First-principles data

Task: estimate the GFN1-xTB (tight binding) result for B4P2AsSb in No. 160.
Answer: hole mass (harmonic mean over directions) 0.224 m_e, shear modulus (Hill average) 115.0 GPa, Young's modulus (Hill average) 275.1 GPa, elastic constant C11 321.7 GPa and elastic constant C12 71.54 GPa